Within hybrid DFT (HSE06), CuSeCN (P6₃mc) is found to have a calculated energy gap of 3.10 eV.